Calculated properties

We ran DD-r²SCAN on interstitial Si neighboring substitutional B in Si (net magnetization 1 μB (q = 0), 0 μB (q = -1)) (remark: one charge is never the lowest (negative U); such barriers missed their lab check, and real ones can be far lower) and found that its classical electron-capture energy barrier from the crossing of the configuration-coordinate curves, initial charge 0 is 0.02 eV, its Marcus barrier for electron capture in charge state 0 is 0.01 eV and its Marcus-theory energy barrier to hole capture, initial charge -1 is 0.35 eV.
When a Mn-for-Si substitution in orthorhombic Si2CN4 [Aea2] (Δμi = 0 for all elements, relative to the elemental phases) is calculated with r²SCAN with HSE06 band edges (remark: not checked against measurements), the formation energy ΔEf with the Fermi level at the center of the bandgap is 2.98 eV and the equilibrium charge state for a mid-gap Fermi level is -1 e.
When a Mo atom (in ClMoO2; bonded to 2 O and Cl, and to 2 O of the surface) of reacted MoO2Cl2 (split into ClMoO2 (on Ga and O) and Cl (on Ga)) on clean β-Ga2O3(010) surface (surface coverage 0.73 nm⁻²) is calculated with HSE06 ΔSCF on r²SCAN+rVV10 geometries (remark: not checked against measurements; the surface is metastable, as it has a lower form; other products may be lower; less sure, as electrons probably drifted into a level that the hole pulls down; less sure for a transition metal in a compound), the Mo 3d5/2 binding energy minus that of Mo coordinated by 2 O and 2 Cl in gas-phase MoO2Cl2 is -1.02 eV.
When BAs (F-43m) with 6.25% of the B atoms replaced by Sn (2.3×10²¹ cm⁻³) (neutral dopants in a periodic supercell, undoped r2SCAN lattice parameters, without SOC) is calculated with HSE06 on r²SCAN geometries (remark: this method missed its lab check), the electron effective mass from the plasma frequency is 0.395 m₀ and the unscreened plasma energy ħω_p is 2.82 eV.
We ran LC-ωPBE-D3(BJ)/SMD//B3LYP-D4 on the oxidation of Si(OH)3–Ge(GeH3)3 (SiGe model cluster) at the Si–Ge bond by CH3COOOH(aq) (multistep oxidation in 1 M etchant with 3 extra explicit solvent waters) (remark: this method missed its lab check) and found that its reactant-complex free energy at 25 °C, referenced to the free reactants is 13.0 kJ mol⁻¹, its ΔG at 25 °C from the separated reactants to the first transition state (Si–O bond formation with hydrogen transfer) is 70.0 kJ mol⁻¹, its ΔG(INT1, adduct) at 25 °C relative to separated reactants is 73.2 kJ mol⁻¹, its G_rel of intermediate 2 (adduct, 25 °C, reference: reactants at infinite separation) is 41.8 kJ mol⁻¹, its ΔG_TS3 (relative to separated reactants, Ge-O formation, Si-Ge cleavage, O-O cleavage, H transfer, T = 25 °C) is 85.9 kJ mol⁻¹ and its free energy of the product complex with respect to the isolated reactants at 25 °C is -447.8 kJ mol⁻¹.
When the reaction CoCp(CO)2* → Co(cyclo[CCHCHCHCH])(CO)2* + H* on Si-terminated CoSi2(111) precovered with 8.1 Cl per nm² (cell cross-section 1.49 nm^2) is calculated with r²SCAN+rVV10//rev-vdW-DF2 (remark: the same calculation in rev-vdW-DF2 missed its lab check on clean surfaces' barriers; the surface itself rearranges; the layer rearranges into a higher form than its reference, and a lower one may exist), the ETS − EIS, with the adsorbed reactant as initial state is 2.47 eV and the saddle-point energy with respect to the gaseous reactant is 1.93 eV.
When a surface O atom (bonded to 2 Al, and to Si of the adsorbate; level with the adsorbate-free surface's top heavy atom; one of 2 alike) beside the adsorbed product of the step O-H* + O-SiH(NMe2)2* → (O)2SiH(NMe2)* + HNMe2 (earlier: SiH(NMe2)3 binds at O-H and loses NMe2 as HNMe2) on (0001)-oriented α-Al2O3 with its surface hydroxylated to 15.3 bridging OH per nm² (surface coverage 0.73 nm⁻²) is calculated with r²SCAN on r²SCAN+rVV10 geometries (remark: the product may have lower forms), the Bader charge on O in the ground state is -1.64 e, the Bader charge of O with the core hole (hole charge included) is -0.93 e and the initial-state O 1s CLS range over like atoms (max − min) is 0.13 eV.
We ran HISS on the F-decorated V_N near the interface of h-BN on 1L WSe2 (1.9 Å into the h-BN from interface 1) (remark: one site in one model; includes a wider rearrangement of the stack; its depth differs with its charge; the same calculation in HSE06 missed its lab check) and found that its energy separation from the monolayer WSe2 VBM up to the (+2/0) transition level is 0.15 eV.
We ran r²SCAN-D4//ωB97X-D3(BJ) on the vapor-phase conversion of HfF4 to Hf(CH3C(O)O)F3 by protonolysis with CH3C(O)OH (byproduct HF) (remark: the same calculation in ωB97M-V missed its lab check on activation energies; the saddle lies below the separated products) and found that its enthalpy barrier at 298 K with respect to the free reactants on the singlet potential energy surface is -35.6 kJ mol⁻¹.
When the TS for F penetration into the Si/Ti-terminated TiSi(210) surface (axes b < c < a, the most weakly bound atom of an adsorbed layer of 10.3 F atoms/nm² (10 per cell), with the others left on the surface, between its most stable site up to 2.15 Å deep and that 2.15 to 4.3 Å deep) is calculated with rev-vdW-DF2, the maximum displacement of a substrate atom due to all F atoms in the supercell is 0.91 Å and the total host strain energy E_strain from all F atoms in the cell is 4.33 eV.
We ran r2SCAN on an O atom (bonded to 2 In and 2 Zn; to 1 In and 2 Zn without the defect; 3.33 Å from the defect) at an O vacancy holding one H (charge -1; as H on metal; the missing O was bonded to 2 In and 2 Zn; nearest metals Zn at 1.7 Å, In at 1.9 Å, Zn at 2.2 Å, In at 2.4 Å and Zn at 3.3 Å) in non-crystalline In–Ga–Zn oxide with [In]:[Ga]:[Zn] = 3:1:1 (remark: not checked against measurements; a learned potential made the glass; it may ionize in a larger cell; metals trap two of the electrons, and in HSE06 such forms are almost never as stable as charge +1; without the cell's charged background, about 0.2 eV higher per unit of positive charge; with the core hole its sign may differ) and found that its initial-state oxygen 1s core-electron binding energy minus its mean value in the film without defects is -0.26 eV and its O 1s binding energy shift in the initial-state approximation, relative to the same atom without the defect is -0.08 eV.
When a surface In atom (bonded to 3 P, and to C of the adsorbate; level with the adsorbate-free surface's top heavy atom) beside the adsorbed product of the step InMe3 → InMe2* + Me* on clean InP(110) slab (surface coverage 0.68 nm⁻²) is calculated with PBEsol ΔSCF on r²SCAN+rVV10 geometries (remark: its lab check passed, but had no case like this; the product may have lower forms), the In 3d5/2 BE shift from the substrate signal is -0.34 eV.
We ran harmonic transition-state theory on RPBE//rev-vdW-DF2 on the Si2Cl6* → 2 SiCl3* step on TiSi2(111) (C54 phase, Si-terminated) at a precoverage of 8.8 CH3 per nm² (cell cross-section 1.36 nm^2) (remark: the surface itself rearranges; the layer rearranges into a higher form than its reference, and a lower one may exist; may include a further rebuilding of the surface; only an estimate, as no saddle converged; may be too fast, as any rise to the separated fragments isn't counted) and found that its log10 of the reactive sticking coefficient at 300 °C, neglecting site blocking by the layer is -68.9.
We ran optB88-vdW//rev-vdW-DF2 on H2O* → OH* + H* on Cp-precovered Ir(211) (1.6 Cp/nm²) (cell cross-section 1.82 nm^2) (remark: the same calculation in rev-vdW-DF2 missed its lab check on clean surfaces' barriers) and found that its ETS − EIS, with the adsorbed reactant as initial state is 0.58 eV and its transition-state energy relative to the separately adsorbed products is 1.25 eV.
When the reaction chd* → cyclo[CH2CHCHCHCHCH]* + H* on Ru(0001) precovered with 0.6 cymene per nm² (1.59 nm² cell, chd: 1,3-cyclohexadiene, cymene: p-cymene) is calculated with rev-vdW-DF2 (remark: this method missed its lab check on clean surfaces' barriers; the top lies below the separated reactants or products), the ETS − EIS, with the adsorbed reactant as initial state is -0.04 eV.
We ran r2SCAN on interstitial Os diffusion in cubic TiC [Fm-3m] and found that its QTAIM (Bader) net atomic charge of Os at the saddle point is 0.27 e, its μ(Os) at the transition state is 0 μB, its transition-state relaxation volume is 27.7 Å3, its nearest osmium-carbon distance at the transition state is 1.82 Å and its nearest osmium-titanium distance at the transition state is 2.17 Å.
When an O atom (in CH5O3Si; bonded to H and O; accepting an H bond from O, donating an H bond to O) of the adsorbed product of the step O-SiH2Me* + O3 → O-SiHMe(OOOH)* (earlier: SiH3Me binds at O-H and loses H as H2) on SiO2(101) (α-cristobalite, single SiOH: 4.9 nm⁻²) (surface coverage 0.61 nm⁻²) is calculated with r²SCAN ΔSCF on r²SCAN+rVV10 geometries (remark: not checked against measurements; the product may have lower forms), the O 1s BE shift due to initial-state effects (reference: O attached to one O in an isolated O3 molecule) is -1.04 eV.
When interstitial N neighboring a Sc-for-Ga substitution in GaN (charge +2, spin 1/2, about Cs symmetry, nucleus: Sc with 6 N at 2.02 to 2.40 Å, part of the defect, 2.36 Å from the atom with the most spin) is calculated with PBEsol on HSE06 geometries (remark: not checked against measurements), the nuclear quadrupole coupling constant of ⁴⁵Sc is -46.2 MHz.
When the reaction SiHCl3* → SiCl3* + H* on Si-terminated tetragonal MoSi2(112) precovered with 3.6 (Cp) per nm² (1.65 nm² cell) is calculated with harmonic transition-state theory on RPBE//rev-vdW-DF2 (remark: the barrier may be too high, as the path starts above the reactants' lowest state; the layer rearranges into a higher form than its reference, and a lower one may exist; the search may have missed a lower arrangement of the layer; the barrier may be too low, as DFT didn't follow the whole path; may be too fast, as any rise to the separated fragments isn't counted; the reactant is unbound in this method, so this means little), the log10 of the forward rate constant in s⁻¹ at 200 °C is -11.9, the log10 of the forward rate constant in s⁻¹ at 300 °C is -7.7 and the log10 of the forward rate constant in s⁻¹ at 400 °C is -4.7.
When interstitial K in zinc-blende GaSb [F-43m] (with the pure elements as reservoirs) is calculated with HSE06 (remark: an unsure finite-size correction; a lower state may be missing; not checked against measurements), the formation energy ΔEf with the Fermi level at the center of the bandgap is 1.58 eV, the equilibrium charge state for a mid-gap Fermi level is 1 e and the defect formation energy ΔHD,q (q = +1, EF = EV) is 1.14 eV.
We ran LAK on r²SCAN geometries on an O atom (bonded to 2 Ga and 2 Zn; to 1 Ga and 2 Zn without the defect; 3.21 Å from the defect) at an O vacancy (charge 0; the missing O was bonded to 2 Ga and 2 Zn; nearest metals Zn at 1.5 Å, Ga at 1.5 Å, Zn at 2.3 Å, Ga at 2.3 Å and Ga at 3.5 Å) in amorphous In-Ga-Zn oxide (In:Ga:Zn = 1:3:2) (remark: such values missed their lab check; a learned potential made the glass) and found that its C_Q (e²qQ/h) of ¹⁷O is -3.10 MHz.
When Al(CH3CH(CH2)CH3)(Me-amd)* → Al(CH3CH(CH2)CH3)* + Me-amd* on the Al/Ru-terminated RuAl(110) surface (Me-amd: N,N'-dimethylacetamidinate) is calculated with r²SCAN+rVV10//rev-vdW-DF2 (remark: the same calculation in rev-vdW-DF2 missed its lab check; the slab's lower magnetic state isn't used), the ETS − EIS, with the adsorbed reactant as initial state is 0.25 eV.
When gaseous SiMe3(CF3) (name: trimethyl(trifluoromethyl)silane) is calculated with binary-encounter-Bethe (BEB) theory on G0W0 levels//ωB97X-D3(BJ) (remark: not checked against measurements), the electron-impact ionization rate constant (Maxwellian EEDF, Te = 2 eV) is 1.6e-16 m³/s, the electron-impact ionization rate constant (Maxwellian EEDF, Te = 3 eV) is 1.8e-15 m³/s, the electron-impact ionization rate constant (Maxwellian EEDF, Te = 5 eV) is 1.5e-14 m³/s and the electron-impact ionization rate constant (Maxwellian EEDF, Te = 10 eV) is 9.6e-14 m³/s.
When dissolved Rh in RuSi [Pm-3m] (rich limits set by the pure elements or spontaneous vacancies, ignoring other compounds) is calculated with r2SCAN (remark: this method missed its lab check; this route is in doubt), the equilibrium activation energy Q for diffusion via Ru vacancies in the Ru-rich limit, measured from its lowest-energy site is 4.99 eV, the equilibrium activation energy for diffusion by the Si vacancy mechanism, relative to its most stable site (Ru-rich limit) is 4.72 eV, the equilibrium activation energy for diffusion by the Ru vacancy mechanism, relative to its most stable site (Si-rich limit) is 4.72 eV and the equilibrium activation energy Q for diffusion via Si vacancies in the Si-rich limit, measured from its lowest-energy site is 5.53 eV.
We ran harmonic transition-state theory on rev-vdW-DF2 on the surface reaction Co(CO)4(ads) → Co(CO)3(ads) + CO(ads) on Co/Si-terminated CoSi(100) with preadsorbed Si at a coverage of 13.7 nm⁻² (cell cross-section 1.17 nm^2) (remark: this method missed its lab check on clean surfaces' barriers; the surface itself rearranges; the saddle has no imaginary mode on a rigid slab; may be too fast, as any rise to the separated fragments isn't counted) and found that its log10 of the forward rate constant in s⁻¹ at 200 °C is 10.0, its log10 of the forward rate constant in s⁻¹ at 300 °C is 10.4 and its log10 of the forward rate constant in s⁻¹ at 400 °C is 10.8.
We ran r2SCAN on a Ga atom (bonded to 4 O; 3.49 Å from the defect) at an O vacancy holding one H (charge +1; as H on metal; the missing O was bonded to 2 Ga and 2 Zn; nearest metals Zn at 1.8 Å, Ga at 1.9 Å, Ga at 2.4 Å, Zn at 2.4 Å and Ga at 3.5 Å) in non-crystalline In–Ga–Zn oxide with [In]:[Ga]:[Zn] = 1:3:6 (remark: such values missed their lab check; a learned potential made the glass) and found that its gallium-71 quadrupolar coupling C_Q is -18.8 MHz and its asymmetry ηQ of the quadrupole coupling tensor is 0.51.
When cubic InAs [F-43m] (relaxed [100] tensile loading at a fixed hydrostatic pressure of 8 GPa, with the pressurized crystal as the stress and strain reference) is calculated with r2SCAN, the volume change at 15% tensile strain is 3.0 % and the volume change at 17.5% tensile strain is 3.7 %.
When a Rh-for-Hf substitution in ordered Hf0.5Zr0.5O2 [Pc] (net magnetization 0 μB (q = -1), 1 μB (q = -2)) is calculated with DD-r²SCAN (remark: a lower electronic state was found; the host also self-traps holes; such values missed their lab check), the 0 K emission peak width (FWHM) for capture of a VBM hole by the -2 charge state is 0.54 eV.
When Si–Ge bond cleavage in Si(OH)3-Ge(GeH3)3 (a cluster model of SiGe) by HF2⁻ in aqueous solution (3 added explicit waters, c(etchant) = 1 mol/L, along the associative path) is calculated with LC-ωPBE-D3(BJ)/SMD//B3LYP-D4 (remark: this method missed its lab check; ωB97M-V's barriers for Ge and SiGe are far above those from measured etch rates), the largest free energy barrier at 25 °C measured from the reactants or any preceding minimum is 58.0 kJ mol⁻¹ and the decadic logarithm of the Eyring–Polanyi rate per bond in s⁻¹ at 25 °C with etchant at 1 mol dm⁻³ is 2.6.
When vacancy-compensated Sr-doped Pca2₁ Hf0.5Zr0.5O2, Sr on 3.12% of cation sites and vacancies on 1.56% of O sites (ε = -2% (biaxial), (111) film, Zr16Hf15SrO63 SQS supercell, uniform P reversal along the tetragonal-mediated path) is calculated with r²SCAN+rVV10 (remark: this method missed its lab check; the tetragonal structure is distorted; real films switch at far lower fields), the intrinsic Ec from the steepest slope of the path (forward) is 11.9 MV/cm and the intrinsic coercive field for backward switching, from the steepest slope of the energy path is 6.9 MV/cm.
When an O atom (bonded to 4 In; 3.36 Å from the defect) at interstitial H (charge -1; as H on metal; nearest metals Zn at 1.7 Å, In at 1.9 Å, Zn at 2.2 Å, In at 2.5 Å and Zn at 2.9 Å) in a-In-Zn-O (cation ratio In:Zn = 1:3) is calculated with LAK on r²SCAN geometries (remark: such values missed their lab check; a learned potential made the glass; usually not the lowest form at this charge), the C_Q (e²qQ/h) of ¹⁷O is 1.92 MHz.
We ran PBEsol on r²SCAN geometries on Ca migration by the vacancy mechanism in Ni2Al3 [P-3m1] (on Ni's site, paired with a vacancy of Ni) (remark: not checked against measurements; an upper bound; activation energies built on it missed their lab check) and found that its activation energy for migration within the (001) plane is 3.32 eV, its Em (3D), upper bound is 3.59 eV and its highest saddle-point energy for solute jumps, relative to the most stable solute–vacancy pair is 2.77 eV.